Simulation summary

[transition-state theory on rev-vdW-DF2//r2SCAN+rVV10] amorphous SiO2 with 4.1 OH/nm², reaction O-H* + Ru(EtCp)2 → O-Ru(EtCp)* + EtCpH (Ru(EtCp)2 = bis(ethylcyclopentadienyl)ruthenium) at a full inhibitor layer of hexamethyldisilazane (bound by SiMe3(NHSiMe3) + H* → SiC3H9* + SiC3H11N; 2.8 per nm²), less one molecule per cell,, at a gas pressure of 10 Pa, in a 1.45 nm² simulation cell (remark: not checked against measurements; one patch of a glass that a learned potential made; the slab has a lower form; with estimated vibrations): Arrhenius activation energy of the reaction from the adsorbed state (250 °C) = 2.30 eV, log10 of the rate constant of the reaction from the adsorbed state in s⁻¹ (250 °C) = -11.0, log10 of the reverse rate constant in s⁻¹ (250 °C) = 5.8, Arrhenius activation energy of desorption of the gaseous product (250 °C) = 1.01 eV, log10 of the rate constant of desorption of the gaseous product in s⁻¹ (250 °C) = 8.0, log10 of the reaction probability per collision (250 °C) = -24.0